Simulation summary

Within r²SCAN+rVV10, the etch step (*Ge)3GeF + HF(g) → (*Ge)2GeF2 + *GeH (HF breaking the Ge-Ge back bond) on Ge(111) with a monolayer of H (one on each outermost Ge atom) (in-plane cell area of 1.25 nm²) is found to have a Ge-F distance at the transition state (a bond that the reaction forms) of 1.98 Å, a Ge-H distance at the transition state (a bond that the reaction forms) of 1.78 Å, a fluorine–hydrogen separation in the transition state for the bond that breaks of 1.17 Å, a TS bond distance of the Ge–Ge bond cleaved in the reaction of 3.02 Å and a TS imaginary frequency (lower bound) of 725 1/cm.
The etch step (*Si)2(*SiF)GeF + HF(g) → (*Si)(*SiF)GeF2 + *SiH (HF breaking the Ge-Si back bond) on Si<sub>0.5</sub>Ge<sub>0.5</sub>(100)-2×1 capped with one F per dimer atom (site with one Ge atom initially bonded to one F (1.74 Å) and three Si (2.40, 2.41, 2.46 Å), 1.22 nm² surface cell) was studied in r²SCAN+rVV10 (remark: one random arrangement of the alloy), where its germanium-fluorine distance in the transition-state geometry, for the bond that forms equals 1.98 Å, its silicon-hydrogen distance in the transition-state geometry, for the bond that forms equals 1.91 Å, its fluorine-hydrogen distance in the transition-state geometry, for the bond that breaks equals 1.09 Å, its germanium-silicon distance in the transition-state geometry, for the bond that breaks equals 3.01 Å and its lower bound on the magnitude of the transition-state imaginary frequency equals 508 1/cm.